* Nb2Mo3Se10 [Cm]: rev-vdW-DF2 (remark: doubtful: it includes the strain energy of another functional's geometry) formation energy from the elements -0.74 eV atom⁻¹
* ordered HfSTe0.75Se0.25, two-dimensional crystal: r²SCAN formation energy from the elements -1.46 eV atom⁻¹
* K2ZrCl4Br2 [I4/m]: r²SCAN formation energy from the elements -2.15 eV atom⁻¹
* PtSnV2Se8 [C2/m]: HSE06+D3(BJ) (remark: doubtful: it includes the strain energy of another functional's geometry) formation energy from the elements -0.54 eV atom⁻¹
* Ag4Cu5 [C2/m]: r²SCAN formation energy from the elements 0.07 eV atom⁻¹
* Ta3Mo3CN5 [P2]: HSE06 formation energy from the elements -0.76 eV atom⁻¹
* Ti3Ga [Pmmn]: optB88-vdW (remark: doubtful: it includes the strain energy of another functional's geometry) formation energy from the elements -0.30 eV atom⁻¹
* BaCa4Zn [P4/mmm]: r²SCAN formation energy from the elements -0.04 eV atom⁻¹
* ordered Pd4Ga3Sn0.5Ge0.5 [R3]: SG4 (remark: doubtful: it includes the strain energy of another functional's geometry) formation energy from the elements -0.67 eV atom⁻¹
* Sc3S2 [R-3m]: optB86b-vdW (remark: doubtful: it includes the strain energy of another functional's geometry) formation energy from the elements -1.66 eV atom⁻¹
* Ga3PAs2 [C2221]: PBEsol formation energy from the elements -0.34 eV atom⁻¹
* Pt2AuAg3 [P-3m1]: r²SCAN+D3(BJ) formation energy from the elements -0.07 eV atom⁻¹